formula  functional  remark  result
P63/m Nb3Se4(10-10) on P4/mmm TiAlN2(001) [rock salt (100)]  r2SCAN+rVV10  -  interface separation energy 1.75 J m⁻²; shortest film–substrate distance 2.26 Å; contact potential difference 1.94 eV
rhombohedral GeSb2Te4(0001)/cubic CuCl(110)  r2SCAN+rVV10  -  interface separation energy 0.195 J m⁻²; shortest film–substrate distance 2.49 Å; interface dipole potential step ΔV -0.485 eV
R-3m Sb(01-15) on Pnma CaSnO3(010)  r2SCAN+rVV10  this method failed a lab check: work of separation  interface separation energy 0.566 J m⁻²
hexagonal Mg(0001)/tetragonal MnIr(101)  r2SCAN+rVV10  -  interface separation energy 2.79 J m⁻²; shortest film–substrate distance 2.55 Å; contact potential difference -1.14 eV